DFT results

With rev-vdW-DF2, we obtain for Br substituting for one Mo atom 2.3 Å beneath the stepped Mo(321) surface a Br height above the topmost atoms of the clean surface of -2.34 Å, a Δr(Br) relative to the lattice site of 0.12 Å, a closest bromine–molybdenum contact distance of 2.57 Å, a net Bader charge of Br of -0.59 e and a maximum displacement of the host atoms of 0.19 Å.

With optB88-vdW//rev-vdW-DF2, we obtain for the reaction CH2C* → CHC* + H* on Al/Rh-terminated RhAl(110) (remark: not checked against measurements) a reaction energy for separately adsorbed reactants and products of 0.02 eV.